Calculated properties

r2SCAN predicts that HgPbLi2F8 in C2/m has a CBM effective mass of 0.81 m0.

r2SCAN gives MgCaP2O7 in P-1 a number of 3p electrons per phosphorus atom in filled states of 1.1, a centre of gravity of the occupied P 3p states with respect to the top of the valence band of -5.26 eV, a number of 2p electrons per oxygen atom in filled states of 5.1 and a centre of gravity of the occupied O 2p states with respect to the top of the valence band of -2.86 eV.

r2SCAN predicts that La2NiN2 in I4/mmm has a cell volume per atom of 17.0 Å3/atom.

r2SCAN+rVV10 gives PuLaO2I2 in P4mm an effective mass of conduction electrons within the a–b plane of 8.8 m0.